Al1 Cu3 Ga1 Hf2 Ni1 (space group P3m1) (under biaxial strain of +2.25% in the (0001) plane) was studied in vdW-DF-C09, where its average DOS within approximately ±0.4 eV of the Fermi level equals 0.423 states/eV per atom.

Within r²SCAN+D3(BJ), ordered FeS0.5Te0.125Se0.375 (space group I4mm) is found to have an average DOS within approximately ±0.4 eV of the Fermi level of 0.645 states/eV per atom.

Within SevenNet-0 (machine-learned potential), Au4 Ca5 Cd1 (space group P4/mmm) is found to have a frequency of the lowest Γ-point optical mode (negative values denote imaginary frequencies) of 25.69 cm⁻¹.

Within MS2, In1 Sn1 Ti6 (space group Pmm2) is found to have an average DOS within approximately ±0.2 eV of the Fermi level of 0.979 states/eV per atom.